DFT results

crystal  space group  theory  relative total energy (R3m phase taken as zero) [meV/atom]
3C-silicon carbide  F-43m  SevenNet-0 (machine-learned potential)  -2.33